{"formula": "MgLaPd2", "sg": "P4/mmm", "xc": "WC", "cell volume per atom [Å3/atom]": 19.7}
{"formula": "ZrKCs2OF5", "sg": "I4mm", "xc": "DFT (PBEsol)", "cell volume per atom [Å3/atom]": 19.8}
{"formula": "ThLi2GeSe4", "sg": "P2/m", "xc": "PET-MAD-S 1.6 (machine-learned potential)", "cell volume per atom [Å3/atom]": 23.4}
{"formula": "Cr3MoRu2", "sg": "R-3m", "xc": "HSE06 hybrid DFT", "cell volume per atom [Å3/atom]": 12.7}
{"formula": "ErAgS2", "sg": "R-3m", "xc": "HSEsol", "cell volume per atom [Å3/atom]": 20.4}
{"formula": "TiZr2N", "sg": "Immm", "xc": "HSE06 hybrid DFT", "cell volume per atom [Å3/atom]": 16.7}
{"formula": "PbNiRhCd", "sg": "F-43m", "xc": "HSE06 hybrid DFT", "cell volume per atom [Å3/atom]": 16.5}
{"formula": "Li3Te2", "sg": "P-3m1", "xc": "HISS", "cell volume per atom [Å3/atom]": 23.3}